DFT results

According to DFT-PBEsol, Cd substituting for Co in Ba2CoReO6 [Fm-3m] (1 in 4) (remark: not the ground state; doubtful) has a substitution energy of 0.18 eV.